DFT results

Q: What does RPBE on rescaled PBEsol geometries give for the B step (close-packed, with a triangular microfacet) on the (111) surface of Cu [Fm-3m] (unreconstructed, one layer high, from the vicinal (221) surface with terraces 7.3 Å wide) (remark: such dipoles came out smaller than the few measured ones)?
A: The dipole moment per step-edge period μ_step (positive for a work function decrease) is 0.132 D.